* initially bare rutile TiO2(110) surface at HF coverage of 7.8 nm⁻², 1.15 nm² cell: r2SCAN+rVV10 (remark: a rebuilt layer, which a real surface needn't reach; from a provisional projection; sensitive to the slab's thickness) mean ICOHP for H-O pairs where the added H binds to 1 O -8.23 eV, mean ICOBI per H–O bond, added H with 1 O neighbours 0.65
* gas-phase dissociative ionization e⁻ + CuCl(C2Me2) → CuCl⁺ + MeC≡CMe + 2 e⁻, C2Me2: 2-butyne: PBE0-D3(BJ)//ωB97X-D3(BJ) (remark: not checked against measurements) thermodynamic energy threshold E_thr at 0 K 11.76 eV
* bare Ag(111) substrate, ordered monolayer of the carboxylic acid C13H26O2 (R-COOH → RCOO* + ½ H2, R = dodecyl), 4.63 molecules per nm², 1 per cell: BEEF-vdW on rev-vdW-DF2 geometries (remark: this kind of calculation missed its lab check; such changes were mostly too negative) work function shift ΔΦ on coating -0.39 eV
* Si-terminated Mo5Si3(110) with an adlayer of F atoms, 1.01 nm² cell: optB88-vdW//rev-vdW-DF2 (remark: not checked against measurements) E_form per adsorbate (mean, 1.0 nm⁻², F2(g) reference) -3.91 eV, E_form per adsorbate (mean, 4.0 nm⁻², F2(g) reference) -3.86 eV, E_form per adsorbate (mean, 6.0 nm⁻², F2(g) reference) -3.84 eV, E_form per adsorbate (mean, 8.0 nm⁻², F2(g) reference) -3.78 eV, E_form per adsorbate (mean, 9.9 nm⁻², F2(g) reference) -3.75 eV, E_form per adsorbate (mean, 11.9 nm⁻², F2(g) reference) -3.72 eV
* H–Si(110) (every top-layer Si singly H-terminated), reaction SnCl4 → SnCl3* + Cl* (opening one of the surface's Si-Si bonds), 1.25 nm² cell: r2SCAN+rVV10 length of the Sn-Si bond created by the reaction, measured in the product 2.61 Å, length of the Cl-Si bond created by the reaction, measured in the product 2.09 Å
* bilayer of α-In2Se3-type In2S3 (fourfold side up) on α-In2Se3-type In2S3 (fourfold side down) sliding from AbBcA BaCcB to AbBcA CbAaC stacking, sites lettered from the bottom, anions in capitals: r2SCAN+rVV10 (remark: not checked against measurements; a layer's own planes slip at some shifts, so it may keep its form only by symmetry) lattice constant (fixed at the monolayer value) 3.868 Å, change in electrostatic potential difference across the slab (vacuum above minus vacuum below) 7.3 mV, switchable 2D polarisation (half the magnitude of the change in vertical dipole per unit area) 0.033 pC/m, interlayer binding energy 16.19 meV Å⁻², τ_max for interlayer sliding 376 MPa
* AlN(10-10) with 1 ML NH2 atop surface Al and 1 ML H atop surface N (one per site), band of the N-H stretch of hydrogen-bonded NH2 bonded to Al (one mode per cell) at the reacting site after the step N-H* + HfCl4 → N-HfCl3* + HCl, 0.9 nm² cell: rev-vdW-DF2 (remark: the product may have lower forms) vibrational frequency in the harmonic approximation 3240 cm-1
* the reaction CHCHO* → C2H2* + O* on Cu(111): r2SCAN+rVV10//rev-vdW-DF2 (remark: not checked against measurements) surface reaction energy ΔE, each adsorbate in its own cell 0.30 eV